First-principles data

| Compound | Space group | Case | Functional | Directional harmonic mean hole mass ⟨1/m_h*⟩⁻¹ [m_e] | Strain energy per atom [meV atom⁻¹] | Mean in-plane normal stress in the tension-positive convention [GPa] |
|---|---|---|---|---|---|---|
| tetragonal PbBr₂ (lead bromide) | #136 | (001) in-plane biaxial strain of +0.5% | DFT-PBEsol | 0.906 | 0.153 | 0.149 |